K2BaBiH (#123) / r²SCAN + SOC / VB spin splitting: 0.00 meV / k-linear spin-splitting coefficient of the valence band: 0.00 eV Å / energy separation of the spin-split conduction bands: 0.00 meV / conduction-band spin-splitting constant α: 0.00 eV Å